DFT results

Compound	Space group	Functional	log-log slope of magnetic moment versus volume	Bulk modulus B [GPa]
Sr5InGa2	I4/mcm, No. 140	DFT (r2SCAN)	-0.13	25.6